First-principles data

Task: estimate the ωB97M-V/SMD//B3LYP-D4 result for the first transition state in the aqueous cleavage of the Sn-O bond of Sn(OH)3-OSn(OH)3 (a cluster model of SnO2) by HF2⁻ with NH4⁺ (3 further explicit waters, etchant at 1 mol/L, its parts already together, a path on which the metal first binds the new group; at this point: Sn-F forms and H transfer).
Answer: Sn-O Wiberg bond order (bond to the leaving group) 0.39, intrinsic atomic orbital charge on the central Sn 1.96 e, intrinsic atomic orbital charge on the leaving O -0.85 e and Sn-F Wiberg bond order (forming bond) 0.05

Q: What does ωB97M-V/SMD//B3LYP-D4 give for the first transition state in the aqueous cleavage of the Sn-O bond of Sn(OH)3-OSi(OH)3 (a cluster model of a silicate of Sn) by H3PO4 (3 further explicit waters, etchant at 1 mol/L, a path on which the metal first binds the new group; at this point: Sn-O forms)?
A: The Sn-O Wiberg bond order (bond to the leaving group) is 0.62, the intrinsic atomic orbital charge on the central Sn is 2.02 e, the intrinsic atomic orbital charge on the leaving O is -1.02 e and the Sn-O Wiberg bond order (forming bond) is 0.04.

Task: estimate the ωB97M-V/SMD//B3LYP-D4 result for the second transition state in the aqueous cleavage of the Sn-O bond of Sn(OH)3-OSi(OH)3 (a cluster model of a silicate of Sn) by F⁻ (3 further explicit waters, etchant at 1 mol/L, a path on which the metal first binds the new group; at this point: 2 H transfers).
Answer: Sn-O Wiberg bond order (bond to the leaving group) 0.33, intrinsic atomic orbital charge on the central Sn 1.96 e and intrinsic atomic orbital charge on the leaving O -0.97 e

Q: What does ωB97M-V/SMD//B3LYP-D4 give for the first transition state in the aqueous cleavage of the Sn-O bond of Sn(CH3)(OH)2-OSn(OH)2CH3 (a cluster model of a tin-oxo resist) by H2SO4 (3 further explicit waters, etchant at 1 mol/L, its parts already together, a path on which the metal first binds the new group; at this point: Sn-O forms)?
A: The Sn-O Wiberg bond order (bond to the leaving group) is 0.43, the intrinsic atomic orbital charge on the central Sn is 1.84 e, the intrinsic atomic orbital charge on the leaving O is -0.83 e and the Sn-O Wiberg bond order (forming bond) is 0.10.

Task: estimate the ωB97M-V/SMD//B3LYP-D4 result for the transition state in the aqueous cleavage of the Sn-O bond of Sn(OH)3-OSn(OH)3 (a cluster model of SnO2) by OH⁻ (4 further explicit waters, etchant at 1 mol/L, hydrolysis; at this point: Sn-O breaks).
Answer: Sn-O Wiberg bond order (bond to the leaving group) 0.07, intrinsic atomic orbital charge on the central Sn 1.93 e and intrinsic atomic orbital charge on the leaving O -0.88 e

Task: estimate the ωB97M-V/SMD//B3LYP-D4 result for the third TS in the Sn-O bond-breaking reaction between HF2⁻(aq) and the SnO2 model cluster Sn(OH)3-OSn(OH)3 (3 further explicit waters, etchant at 1 mol/L, a path on which the metal first binds the new group; at this point: Sn-O breaks).
Answer: Sn-O Wiberg bond order (bond to the leaving group) 0.06, intrinsic atomic orbital charge on the central Sn 2.02 e and intrinsic atomic orbital charge on the leaving O -0.91 e

Q: What does ωB97M-V/SMD//B3LYP-D4 give for the first intermediate in the aqueous cleavage of the Sn-O bond of Sn(CH3)(OH)2-OSn(OH)2CH3 (a cluster model of a tin-oxo resist) by H2O2 (keeping its O-O bond) (3 further explicit waters, etchant at 1 mol/L, a path on which the metal first binds the new group; at this point: with the bond whole and a new group other than water on the metal)?
A: The Sn-O Wiberg bond order (bond to the leaving group) is 0.64, the intrinsic atomic orbital charge on the central Sn is 1.82 e and the intrinsic atomic orbital charge on the leaving O is -1.01 e.

Q: What does ωB97M-V/SMD//B3LYP-D4 give for the second transition state in the aqueous cleavage of the Sn-O bond of Sn(CH3)(OH)2-OSn(OH)2CH3 (a cluster model of a tin-oxo resist) by HO2⁻ (keeping its O-O bond) (3 further explicit waters, etchant at 1 mol/L, a path on which the metal first binds the new group; at this point: 2 H transfers)?
A: The Sn-O Wiberg bond order (bond to the leaving group) is 0.62, the intrinsic atomic orbital charge on the central Sn is 1.82 e and the intrinsic atomic orbital charge on the leaving O is -0.94 e.

Task: estimate the ωB97M-V/SMD//B3LYP-D4 result for the intermediate in the aqueous cleavage of the Sn-O bond of Sn(OH)3-OSn(OH)3 (a cluster model of SnO2) by Cl⁻ (3 further explicit waters, etchant at 1 mol/L, a path on which the metal first binds the new group; at this point: with the bond whole and a new group other than water on the metal).
Answer: Sn-O Wiberg bond order (bond to the leaving group) 0.40, intrinsic atomic orbital charge on the central Sn 1.83 e, intrinsic atomic orbital charge on the leaving O -0.86 e and Sn-Cl Wiberg bond order (new bond) 0.60

Task: estimate the ωB97M-V/SMD//B3LYP-D4 result for the third transition state in the aqueous cleavage of the Sn-O bond of Sn(OH)3-OSn(OH)3 (a cluster model of SnO2) by two HF (3 further explicit waters, etchant at 1 mol/L, its parts already together, a path on which the metal first binds the new group; at this point: Sn-O breaks).
Answer: Sn-O Wiberg bond order (bond to the leaving group) 0.05, intrinsic atomic orbital charge on the central Sn 2.04 e and intrinsic atomic orbital charge on the leaving O -0.93 e

Task: estimate the ωB97M-V/SMD//B3LYP-D4 result for the first intermediate in the aqueous cleavage of the Sn-O bond of Sn(CH3)(OH)2-OSn(OH)2CH3 (a cluster model of a tin-oxo resist) by HF (3 further explicit waters, etchant at 1 mol/L, a path on which the metal first binds the new group; at this point: with the bond whole and a new group other than water on the metal).
Answer: Sn-O Wiberg bond order (bond to the leaving group) 0.66, intrinsic atomic orbital charge on the central Sn 1.88 e, intrinsic atomic orbital charge on the leaving O -1.01 e and Sn-F Wiberg bond order (new bond) 0.40

Q: What does ωB97M-V/SMD//B3LYP-D4 give for the first transition state in the aqueous cleavage of the Sn-O bond of Sn(OH)3-OGa(OH)2(H2O) (a cluster model of an oxide of In, Ga, Zn or Sn, such as IGZO or ITO) by HF with H3O⁺ (3 further explicit waters, etchant at 1 mol/L, its parts already together, a path on which the metal first binds the new group; at this point: Sn-F forms)?
A: The Sn-O Wiberg bond order (bond to the leaving group) is 0.46, the intrinsic atomic orbital charge on the central Sn is 1.99 e, the intrinsic atomic orbital charge on the leaving O is -0.83 e and the Sn-F Wiberg bond order (forming bond) is 0.06.

Q: What does ωB97M-V/SMD//B3LYP-D4 give for the second intermediate in the aqueous cleavage of the Sn-O bond of Sn(CH3)(OH)2-OSn(OH)2CH3 (a cluster model of a tin-oxo resist) by HF2⁻ with NH4⁺ (3 further explicit waters, etchant at 1 mol/L, its parts already together, a path on which the metal first binds the new group; at this point: with the bond whole and a new group other than water on the metal)?
A: The Sn-O Wiberg bond order (bond to the leaving group) is 0.49, the intrinsic atomic orbital charge on the central Sn is 1.88 e and the intrinsic atomic orbital charge on the leaving O is -1.02 e.